Computed values

- Ca2LaZn6 (P6/mmm): r2SCAN stiffness coefficient c11 96.6 GPa, stiffness coefficient c12 42.0 GPa, stiffness coefficient c13 38.3 GPa, stiffness coefficient c33 48.1 GPa, stiffness coefficient c44 22.3 GPa
- orthorhombic H₂SeO₃ (P2₁2₁2₁): r²SCAN+rVV10 average QTAIM charge of H 0.65 e, average QTAIM charge of Se 2.13 e, average QTAIM charge of O -1.14 e
- hexagonal Y₂Au₃Ga₆ (P6̄2m): r2SCAN Ga 4p electron count per atom (filled states) 2.3, normalized first moment of the occupied Ga 4p projected density of states about EF -3.55 eV
- cubic Y₄Ga₁₂Al (Im3̄m): r2SCAN Y 4d partial density of states at the Fermi level per eV per Y atom 0.59, Ga 4s partial density of states at the Fermi level per eV per Ga atom 0.077, Ga 4p partial density of states at the Fermi level per eV per Ga atom 0.28, Al 3p partial density of states at the Fermi level per eV per Al atom 0.057
- monoclinic Sc₄Pd₃Au₂ (C2/m): r2SCAN Sc 3d partial density of states at the Fermi level per eV per Sc atom 0.68, Pd 4d partial density of states at the Fermi level per eV per Pd atom 0.15, Au 5d partial density of states at the Fermi level per eV per Au atom 0.079
- orthorhombic Rb₃VTe₂S₂ (Fmm2): r²SCAN+rVV10 effective electron mass in the b direction 0.83 m₀, electron effective mass along a 1.8 m₀, me* along c 2.1 m₀
- monoclinic Rb₂(AsF₆)Br (C2/m): r2SCAN effective electron mass in the b direction 0.88 m₀, me* (11° from a*) 0.96 m₀, conduction-band effective mass at 11° from the c axis 1.1 m₀
- hexagonal SrIr₃Al₂ (P6/mmm): r2SCAN strontium electric field gradient (Vzz) 2.10 ×10²¹ V/m², EFG asymmetry parameter η at the Sr site 0.00, size of the Sr NMR quadrupolar coupling CQ 15.5 MHz, highest NQR transition frequency for Sr 2.58 MHz, aluminum electric field gradient (Vzz) -3.25 ×10²¹ V/m², EFG asymmetry parameter η at the Al site 0.00
- tetragonal AgMnF₄ (I4₁md): r²SCAN + spin-orbit coupling anisotropy constant K -0.69 MJ/m³, E_MAE -0.37 meV per magnetic atom, spin-only saturation magnetization μ₀M_s 0.54 T
- rhombohedral Ca₂MgCu₃ (R3̄m): r2SCAN E_f 0.0 eV atom⁻¹
- monoclinic SO₃ (P2₁/c): r²SCAN+rVV10 shifted to the HSE06 gap direct optical absorption onset E_onset at 1 μm⁻¹ 8.09 eV, calculated onset–gap separation (E_onset − E_gap) 0.60 eV, direct optical absorption onset E_onset at 10 μm⁻¹ 8.50 eV, coefficient of direct absorption for 589 nm light 0.00 per μm, ideal solar cell efficiency for a 0.5 μm thick absorber with direct absorption only 0.0 %
- monoclinic SrAg(CO₃)₂ (C2/c): r2SCAN Ag 4d electron count per atom (filled states) 9.6, mean energy of the filled silver 4d states measured from the valence band edge -2.43 eV, C 2p electron count per atom (filled states) 1.4, mean energy of the filled carbon 2p states measured from the valence band edge -6.23 eV, O 2p electron count per atom (filled states) 4.8, mean energy of the filled oxygen 2p states measured from the valence band edge -3.43 eV